Simulation summary

HISS predicts that the (010) surface of Cd3ZnS3Te (Cm) (6.2 Å film) has a computed smallest direct gap of 3.228 eV.
vdW-DF-cx gives YIrZn (Cmcm, orthorhombic) a density of states within about 0.4 eV of the Fermi level of 0.485 states/eV per atom.
r2SCAN+D3(BJ)-ATM gives the (11-20) surface of KLiS (P63/mmc) (6.2 Å film) a surface energy of 0.66 J/m2.
r2SCAN gives the ordered Cd0.5Hg0.5Se0.5Te0.5 (11-20) surface (R3m, rhombohedral) (4.5 Å slab) a computed smallest direct gap of 1.772 eV.
HSE06 gives SbAlTe3 (P-1, triclinic) a computed widest gap near the Fermi level of 0.309 eV and a computed gap between filled and empty levels of 0.309 eV.
HSEsol predicts that the In2GeSTe2 (110) surface (I4mm, tetragonal) (11.8 Å slab) has a computed band gap of 0.00 eV.
r2SCAN predicts that Se(N) in TaMoN (P4/nmm, tetragonal) (6.25% Se substitution) has a density of states within about 0.4 eV of the Fermi level of 0.283 states/eV per atom.
HSE06 gives the FeRh5Ga4 (110) surface (P4/mmm, tetragonal) (4.2 Å slab) (remark: doubtful: it includes the strain energy of another functional's geometry) a surface energy of 1.75 J/m2.
PET-OMAD-S+D3(BJ) (machine-learned potential) predicts that Zn5S2SeTe2 (R3m) has an elastic constant C44 of 22.81 GPa, a Poisson's ratio (Hill average) of 0.319, a longitudinal speed of sound in a polycrystal of 4.314 km/s, a transverse speed of sound in a polycrystal of 2.226 km/s and an elastic Debye temperature of 262.9 K.
HSE06+D3(BJ) predicts that an atomically thin sheet of V2Sn3Se10 (C2/m, monoclinic) (2 monolayers) (remark: doubtful: this k-mesh is coarse for a metal) has a work function of 6.12 eV.
TASK predicts that Bi substituting for Mg in rutile MgF2 (P42/mnm) (1 in 8) (remark: doubtful: differences from other cells or methods may come from unequal k-meshes, smearings or other settings) has a largest spin moment on one atom of 0.497 μB.
r2SCAN+SOC gives the U2W (100) surface (I4/mmm, tetragonal) (8.5 Å slab) a density of states within about 0.2 eV of the Fermi level of 2.137 states/eV per atom.
PET-OMat-S (machine-learned potential) predicts that Mn(Cu) (site 2 of 3) in Y6PdCu5 (Cmmm, orthorhombic) (1 in every 15 substituted) has a substitution energy of 0.99 eV.
HSE12 predicts that Ce6Ge3Br4Cl2 (C2/m) has a largest spin moment on one atom of 0.980 μB.
HISS gives NbSi7N8O4 (P1, triclinic) (closely spaced dopants) a computed gap between filled and empty levels of 2.555 eV.
PBEsol predicts that V2Ni13 (P-1, triclinic) has a lattice constant a of 4.270 Å, a lattice constant b of 6.014 Å and a lattice constant c of 6.520 Å.
HSEsol predicts that the MgZn2S2Se (100) surface (Imm2, orthorhombic) (11.7 Å slab) has an electron affinity of 3.34 eV.
r2SCAN gives Ta(Mg) in geikielite (MgTiO3) (R-3, rhombohedral) (1 in every 14 substituted) (remark: doubtful) a substitution energy of 2.73 eV.
LDA predicts that Hf4MoPd3 (P4/mmm, tetragonal) has a density of states within about 0.4 eV of the Fermi level of 0.879 states/eV per atom.
PET-OMAD-S (machine-learned potential) predicts that neutral V(Zn) in RhPt2Zn4 (I4/mmm, tetragonal) (28-atom cell, chemical potentials of the pure elements) (remark: doubtful: it relaxed to a cell whose proportions differ from the given one's by over 8%) has a formation energy of 1.88 eV.
PBEsol0 predicts that a neutral O vacancy (site 6 of 8) in HfZrGe2O8 (Pm) (24-atom cell) has a computed widest gap near the Fermi level of 3.718 eV and a computed gap between filled and empty levels of 3.718 eV.
HSE06 gives the Ca6SeTe5 (010) surface (C2/m, monoclinic) (6.6 Å slab) an electron affinity of 2.76 eV.
r2SCAN predicts that Mg(Tl) in Tl2Hg3Se4 (C2/c, monoclinic) (1 in every 8 substituted) has a mean distance from the doped site to its 3 nearest neighbours of 2.602 Å and a change in volume per atom of 0.788 %.
WC gives the Ag2AuIn (11-20) surface (P3m1, trigonal) (9.0 Å slab) (remark: doubtful: it includes the strain energy of another functional's geometry) a surface energy of 0.92 J/m2.
SevenNet-l3i5 (machine-learned potential) predicts that neutral S(i) in ordered MoS0.5Te1.5 (P-6m2, hexagonal) (48-atom cell, chemical potentials of the pure elements) (remark: doubtful: it includes the strain energy of another functional's geometry) has a formation energy of 1.42 eV.
LDA predicts that the (110) surface of AgP3O8 (C2/m) (12.3 Å film) has an electron affinity of 4.00 eV.
PBEsol+DMFT gives Ti2GaN (P6_3/mmc, hexagonal) a largest lasting moment of a d shell in the paramagnet of 0.086 μB and a largest instantaneous moment of a d shell of 1.549 μB.
DD-RSH-CAM gives Zn substituting for Ga in Na3GaF6 (R-3) (1 in 4) (remark: doubtful: the run may have ended in a false, metastable or unconverged electronic or spin state) a computed widest gap near the Fermi level of 9.214 eV, a computed gap between filled and empty levels of 0.000 eV and a largest spin moment on one atom of 0.173 μB.
r2SCAN gives the NbRhNi2 (100) surface (Pmmn, orthorhombic) (8.5 Å slab) a density of states within about 0.2 eV of the Fermi level of 0.853 states/eV per atom.
HISS predicts that InSn5O3F3Br3 (P1) (middle pair) (remark: doubtful: it includes the strain energy of another functional's geometry) has an interaction energy of the pair (negative for attraction) of -0.833 eV.
AM05 predicts that Mg2SeS (P4/mmm) (remark: doubtful: it includes the strain energy of another functional's geometry) has an energy of mixing from MgSe and MgS in the Fm-3m structure of 21.27 meV/atom.
vdW-DF2 gives I substituting for Se in Cd2Hg2S3Se (Pm) (1 in 4) (remark: doubtful) a substitution energy of -0.27 eV.